DD-r²SCAN predicts that the tantalum-yttrium pair (Ta_Hf–Y_Hf) in HfO2 in Pca21 (global-minimum configuration found for each charge state) (remark: the supercell may bias an open shell's anisotropy; not checked against measurements) has a slope of defect formation energy vs. (001) biaxial tensile strain, charge state -1, Fermi level at VBM of -107 meV/% and a rate of change of formation energy with axial tensile strain, stress applied along [100] only, charge -1, electron chemical potential at the valence band maximum of 2 meV/%.
DFT-HSE06 predicts that the gallium-titanium pair (Ga_Mg–Ti_Mg) in MgO (global-minimum configuration found for each charge state) (remark: the supercell may bias an open shell's anisotropy; not checked against measurements) has a lowest (most negative or least positive) strain derivative of the formation energy among defect orientations, (001) biaxial tension, charge state +1, Fermi level at the valence band maximum of -55 meV/%, a (dE_f/dε_∥)_max over orientations, (001) biaxial strain, tension positive, q = +1, EF = E_VBM of -41 meV/%, a minimum ∂E_form/∂ε over orientations, uniaxial tension along [110] with lateral relaxation, charge state +1, Fermi level at Ev of -40 meV/% and a formation energy change per unit tensile strain under [110] uniaxial stress, highest value over orientations, q = +1, EF at the valence band maximum of -13 meV/%.
DFT-HSE06 predicts that Al on Si's site next to F on O's site in alpha-quartz SiO2 in P3221 (in its lowest form at each charge) (remark: the pair may not be bound; not checked against measurements) has a slope of defect formation energy vs. (001) biaxial tensile strain, charge state -2, Fermi level at VBM of -53 meV/%, a minimum ∂E_form/∂ε over orientations, uniaxial tension along [100] with lateral relaxation, charge state -2, Fermi level at Ev of -55 meV/% and a formation energy change per unit tensile strain under [100] uniaxial stress, highest value over orientations, q = -2, EF at the valence band maximum of 2 meV/%.
DD-r²SCAN predicts that Re on Al's site in alpha-Al2O3 in R-3c (in its lowest form at each charge) (remark: the supercell may bias an open shell's anisotropy; not checked against measurements) has a slope of defect formation energy vs. (001) biaxial tensile strain, charge state -1, Fermi level at VBM of -371 meV/%, a minimum ∂E_form/∂ε over orientations, uniaxial tension along [100] with lateral relaxation, charge state -1, Fermi level at Ev of -134 meV/% and a formation energy change per unit tensile strain under [100] uniaxial stress, highest value over orientations, q = -1, EF at the valence band maximum of -126 meV/%.